| Formula | Symmetry | Functional | Im ε_inter at ħω = 3 eV | Im ε_inter at ħω = 5 eV |
|---|---|---|---|---|
| BaSr5Zn6 | Cmmm | DFT-r2SCAN | 3.6 | 3.9 |